DFT results

Compound, Space group, Method, Result
Ta2RhSe6, C2/m, r2SCAN+rVV10, minimum Rh–Se interatomic distance 2.43 Å; minimum Ta–Se interatomic distance 2.59 Å
Tl3Se2S, Immm, r2SCAN+rVV10, minimum Tl–S interatomic distance 2.85 Å; minimum Tl–Se interatomic distance 2.88 Å
RbLiSeF6, P312, r²SCAN, minimum Se–F interatomic distance 1.95 Å; minimum Li–F interatomic distance 2.04 Å; minimum Rb–F interatomic distance 2.80 Å
Sr8P5Te, I-4, r2SCAN+rVV10, minimum Sr–P interatomic distance 3.03 Å; minimum Sr–Te interatomic distance 3.23 Å
La6CO5, C2/m, r²SCAN, minimum La–O interatomic distance 2.55 Å; minimum La–C interatomic distance 2.60 Å
Nb2Co5Ir, Amm2, r²SCAN, nearest-neighbour Co–Co distance 2.50 Å; minimum Co–Ir interatomic distance 2.52 Å; minimum Nb–Co interatomic distance 2.56 Å
SrMg2Ag, Cmcm, r²SCAN, minimum Mg–Ag interatomic distance 2.89 Å; minimum Sr–Ag interatomic distance 3.21 Å
Ba3Pd3Ga8, Immm, r²SCAN, minimum Pd–Ga interatomic distance 2.51 Å; minimum Ba–Pd interatomic distance 3.22 Å; minimum Ba–Ga interatomic distance 3.37 Å
Ti6MnSb2, P-62m, r²SCAN, minimum Ti–Mn interatomic distance 2.46 Å; minimum Ti–Sb interatomic distance 2.83 Å
Ti2VGa, Ama2, r²SCAN, nearest-neighbour Ti–Ti distance 2.49 Å; minimum Ti–V interatomic distance 2.49 Å; minimum Ti–Ga interatomic distance 2.76 Å
Ba3NpF10, Cmcm, r2SCAN+U, minimum Np–F interatomic distance 2.19 Å; minimum Ba–F interatomic distance 2.63 Å
ScZrTe4, P2/m, r2SCAN+rVV10, minimum Sc–Te interatomic distance 2.89 Å; minimum Zr–Te interatomic distance 2.89 Å
Nb2NiRh, I4/mmm, r²SCAN, minimum Nb–Ni interatomic distance 2.75 Å; minimum Nb–Rh interatomic distance 2.75 Å
BaCe2CuSe5, I4/mcm, r2SCAN+rVV10, minimum Cu–Se interatomic distance 2.37 Å; minimum Ce–Se interatomic distance 2.87 Å; minimum Ba–Se interatomic distance 3.46 Å
monazite-type terbium(III) phosphate, -, r²SCAN, minimum P–O interatomic distance 1.53 Å; minimum Tb–O interatomic distance 2.34 Å
RbCuHfTe2S, Cmcm, r2SCAN+rVV10, minimum Cu–S interatomic distance 2.33 Å; minimum Cu–Te interatomic distance 2.57 Å; minimum Hf–S interatomic distance 2.65 Å; minimum Rb–Te interatomic distance 3.43 Å
Nb2MnIr5, Amm2, r²SCAN, minimum Mn–Ir interatomic distance 2.67 Å; nearest-neighbour Ir–Ir distance 2.71 Å; minimum Nb–Ir interatomic distance 2.73 Å
NH4La(C2O4)2, P21/c, r2SCAN+rVV10, minimum N–H interatomic distance 1.02 Å; minimum C–O interatomic distance 1.25 Å; minimum La–O interatomic distance 2.48 Å
Mg8AuZn2, Immm, r²SCAN, minimum Mg–Zn interatomic distance 2.80 Å; minimum Mg–Au interatomic distance 2.82 Å; nearest-neighbour Mg–Mg distance 2.94 Å
InBi, Immm, r2SCAN+rVV10, minimum In–Bi interatomic distance 3.11 Å
C6H13Cl2CoN5O4, P-1, r2SCAN+rVV10, minimum O–H interatomic distance 0.98 Å; minimum N–H interatomic distance 1.04 Å; minimum C–H interatomic distance 1.08 Å; nearest-neighbour N–N distance 1.32 Å; minimum C–N interatomic distance 1.34 Å; nearest-neighbour C–C distance 1.38 Å
Sr2Pd3AlSi4, P-4m2, r²SCAN, minimum Pd–Si interatomic distance 2.46 Å; minimum Al–Si interatomic distance 2.56 Å; minimum Sr–Si interatomic distance 3.22 Å
Tl3ThF7, Cm, r²SCAN, minimum Th–F interatomic distance 2.25 Å; minimum Tl–F interatomic distance 2.53 Å
MgGa4, I4/mmm, r²SCAN, nearest-neighbour Ga–Ga distance 2.41 Å; minimum Mg–Ga interatomic distance 3.19 Å
Pd7In3, C2/m, r²SCAN, minimum Pd–In interatomic distance 2.69 Å
TaCo5Ga4, P4/mmm, r²SCAN, minimum Co–Ga interatomic distance 2.47 Å; minimum Ta–Co interatomic distance 2.64 Å
vanadium(IV) carbonate, P-1, r2SCAN+U+rVV10, minimum C–O interatomic distance 1.26 Å; minimum V–O interatomic distance 1.87 Å
Rb2KUS4, P2/m, r2SCAN+rVV10, minimum U–S interatomic distance 2.53 Å; minimum K–S interatomic distance 3.09 Å; minimum Rb–S interatomic distance 3.20 Å
Rh6IrCu, P4/mmm, r²SCAN, minimum Rh–Ir interatomic distance 2.67 Å; nearest-neighbour Rh–Rh distance 2.67 Å; minimum Rh–Cu interatomic distance 2.68 Å
Ge(PO4)(OH), P21/c, r²SCAN, minimum H–O interatomic distance 0.98 Å; minimum P–O interatomic distance 1.53 Å; minimum Ge–O interatomic distance 1.84 Å
KLiFe2Cl8, C2/m, r2SCAN+U+rVV10, minimum Fe–Cl interatomic distance 2.19 Å; minimum Li–Cl interatomic distance 2.49 Å; minimum K–Cl interatomic distance 3.14 Å
K2Zn2Te2S, C2/m, r2SCAN+rVV10, minimum Zn–S interatomic distance 2.27 Å; minimum Zn–Te interatomic distance 2.68 Å; minimum K–S interatomic distance 3.09 Å